formula  space group  case  measured  method  remark  electron affinity [eV]
(010)-oriented monoclinic Mg$_{2}$Zn$_{2}$S$_{3}$Te surface  Cm  10.0 Å thin film  -  HSE12  -  2.92
triclinic AsNbO$_{4}$  P$\bar{1}$  2D sheet, number of layers: 2  -  HISS+SOC  -  2.82
(11$\bar{2}$0)-oriented rhombohedral Cd$_{5}$S$_{2}$Se$_{3}$ surface  R3m  8.5 Å thin film  -  BLYP  -  4.15
SrS (strontium sulphide)  -  (001) slab, thickness ~15 Å, Pb replacing the outermost Sr atoms  -  BLYP  -  2.92
trigonal UBi$_{2}$O$_{6}$ (uranium bismuth oxide)  P$\bar{3}$m1  (11$\bar{2}$0) surface plane, 7.7 Å thin film  -  r2SCAN+D4  -  3.67
orthorhombic FrPbBi intermetallic  Imm2  (100) surface plane, 10.3 Å thin film  -  PBEsol  -  2.82
BaCdO2  Pnma  (001) surface, 11.9 Å film  -  HSE06  -  3.33
orthorhombic BaCa$_{3}$Ge$_{2}$ (barium calcium germanide)  Pmc2$_{1}$  (110) surface plane, 13.0 Å thin film  -  optPBE-vdW  -  2.46
TiMn2S6  C2/m  sheet, 1 layer  -  r2SCAN  -  5.59
tetragonal Ag$_{2}$WSe$_{4}$ (silver tungsten selenide)  I$\bar{4}$2m  2D sheet, layer count 1  -  r2SCAN  -  3.98
monoclinic FeBi$_{2}$SnO$_{6}$ (iron bismuth tin oxide)  P2$_{1}$/c  (010) surface plane, 6.0 Å thin film  -  PBEsol+U  -  3.40
monoclinic MnPt$_{2}$Se$_{6}$ (manganese platinum selenide)  C2/m  2D sheet, layer count 1  -  HSEsol  -  4.92
rhombohedral GaSF  R3m  2D sheet, layer count 1  -  HSE06+D3(BJ)  doubtful  3.00
SrO2  C2/c  (010) surface, 3.8 Å film  -  HSE06  -  1.50
NiSiSe  -  (100) film, about 8 Å thick  -  r2SCAN  -  4.67
orthorhombic Cu$_{2}$O (dicopper oxide)  Cmcm  (100) surface plane, 5.5 Å thin film  Cu2O (cuprite, Pn-3m): electron affinity 3.3 eV (approximate)  r2SCAN  -  4.31
avogadrite (KBF4)  Pnma  (100) surface, 13.0 Å film  -  LDA  -  1.06
Rb2LiCrI6  -  (10-10) film, about 14 Å thick (on the ordered crystal's own axes), with Cl for the outermost I  -  HSE06  -  3.66
(11$\bar{2}$0)-oriented trigonal HgZn$_{2}$S$_{2}$Se surface  P3m1  7.9 Å thin film  -  PBEsol  -  4.31
(001)-oriented orthorhombic Cs$_{3}$H$_{2}$F surface  Immm  13.0 Å thin film  -  SCAN+rVV10  -  0.50
monoclinic Sn$_{2}$PtS$_{6}$ (tin platinum sulfide)  C2/m  2D sheet, number of layers: 2  -  r2SCAN+D3(BJ)+SOC  -  4.86
PtS2  R-3m  sheet, 2 layers  -  TASK  -  4.41
trigonal Ca$_{3}$N$_{2}$ (tricalcium dinitride)  P$\bar{3}$m1  (10$\bar{1}$1) surface plane, 8.9 Å thin film  -  r2SCAN  -  1.36
(11$\bar{2}$0)-oriented hexagonal lanthanum oxysulphide surface  -  6.0 Å thin film  -  PBEsol  -  1.76
Ba$_{2}$Cu$_{2}$O$_{3}$ (barium copper oxide)  -  (100) slab, thickness t ≈ 13 Å (ordered-cell indices), Pb substitution at the outermost Ba sites  -  rev-vdW-DF2  -  3.56
YAuO2  R-3m  (11-20) surface, 12.4 Å film  -  HISS  -  1.50
(100)-oriented tetragonal Cs$_{2}$SnCl$_{4}$Br$_{2}$ surface  I4/mmm  15.0 Å thin film  -  r2SCAN  -  4.58
(10$\bar{1}$0)-oriented alpha-uranyl oxide surface  P$\bar{3}$m1  9.8 Å thin film  -  r2SCAN+D3(BJ)  -  5.64
orthorhombic SrGaP (strontium gallium phosphide)  Pnma  (110) surface plane, 7.7 Å thin film  -  HSE06  -  2.91
tetragonal RbNa$_{2}$NiO$_{2}$ (rubidium sodium nickel oxide)  I4/mmm  (100) surface plane, 6.9 Å thin film  -  r2SCAN  -  1.70
trigonal Sr$_{3}$As$_{2}$ (tristrontium diarsenide)  P$\bar{3}$m1  (0001) surface plane, 20.2 Å thin film  -  PBEsol+D3(BJ)  -  2.09
hexagonal LaHBr$_{2}$  P6$_{3}$/mmc  2D sheet, number of layers: 3  -  LDA  -  3.53